DFT results

## GeSc2Se2Te2(100) slab (Imm2, No. 44), 8.6 Å thin film
HSE03 results
electron affinity: 3.85 eV

## rock-salt LiCl (Fm-3m), (110) surface, 10.7 Å film
optB88-vdW results
electron affinity: 1.50 eV

## CsRbSiBrI5(010) slab (Imm2, No. 44), 11.9 Å thin film
LDA results
electron affinity: 5.55 eV

## Ga2AlAs2Sb(11-20) slab (P3m1, No. 156), 4.1 Å thin film
LDA results
electron affinity: 3.97 eV

## rock-salt CsF(110) slab (Fm-3m, No. 225), 12.6 Å thin film
LDA results
electron affinity: 0.98 eV

## wurtzite CdO (P63mc), (11-20) surface, 7.3 Å film
PBEsol results
electron affinity: 5.27 eV

## 4H-SiC (P63mc), (10-10) surface, 10.7 Å film, hydrogen-capped
HSE06@PBE results
electron affinity: 2.02 eV

## orthorhombic LaTaO4(010) slab, 22.5 Å thin film
PBE results
electron affinity: 2.78 eV

## monoclinic NaOH(010) slab (P2_1/m, No. 11), 10.1 Å thin film
MS2 results
electron affinity: 1.29 eV

## GaAlNP(11-20) slab (P3m1, No. 156), 7.0 Å thin film
HSE06 results
electron affinity: 3.82 eV

## ordered Hf0.5Zr0.5O2(010) slab (P2_1/m, No. 11), 3.6 Å thin film
PBE results
electron affinity: 2.59 eV

## monoclinic HfO2(001) slab, 10.4 Å thin film
PBE results
remark: doubtful: the cells may differ in a second way, such as a distortion that only some of them made, so their differences needn't come from the stated change
electron affinity: 2.79 eV
expt.: HfO2 (phase not stated): electron affinity = 2.5 eV